Calculated properties

According to optB86b-vdW on r2SCAN geometries, Be migration by the vacancy mechanism in HfB2 (P6/mmm) (on Hf's site, paired with a vacancy of Hf, rich limits set by the pure elements or spontaneous vacancies, ignoring other compounds) (remark: the same calculation in r2SCAN missed its lab check; may not be converged with the cell's size; diffusion in real samples may be far faster) has a Hf-rich activation energy for diffusion via equilibrium vacancies of 9.36 eV and a B-rich activation energy for diffusion via equilibrium vacancies of 6.24 eV.
At the RPBE on r2SCAN geometries level, V on Os's site at the I2 stacking fault on (0001) in Os (P63/mmc) (remark: not checked against measurements) shows a segregation energy at the site closest to the fault plane (negative = bound) of -0.044 eV.
According to r2SCAN with semicore states, amorphous indium gallium zinc oxide with an atomic ratio of In:Ga:Zn = 4:1:1 (defect-free) (remark: such values missed their lab check; a learned potential made the glass) has an ensemble average of the mean ¹⁷O C_Q magnitude over 7 quenched structures of 3.27 MHz, a site-averaged absolute NQCC (C_Q) of O-17, minimum among 7 quenched structures of 2.97 MHz, a ¹⁷O ⟨abs(C_Q)⟩ (max over 7 quenched cells) of 3.57 MHz, a 1σ quench-to-quench scatter of the mean absolute C_Q of ¹⁷O (7 quenched samples) of 0.19 MHz, a mean size of the quadrupole coupling C_Q of ⁶⁷Zn, mean over 7 quenched samples of 23.0 MHz and a mean size of the quadrupole coupling C_Q of ⁶⁷Zn, lowest of 7 quenched samples of 17.7 MHz.
According to LAK on r2SCAN geometries, the 108 O atoms in amorphous oxide of In and Ga in the atomic ratio 1:1 (defect-free, quenched sample 7) (remark: such values missed their lab check; a learned potential made the glass) has a mean absolute ¹⁷O quadrupolar coupling constant C_Q over all sites of 4.07 MHz, a site-averaged magnitude of the ¹⁷O NMR quadrupolar coupling C_Q (79 sites with 3 metal atoms in the first coordination shell) of 4.63 MHz and a site-averaged magnitude of the ¹⁷O NMR quadrupolar coupling C_Q (29 sites with 4 metal atoms in the first coordination shell) of 2.56 MHz.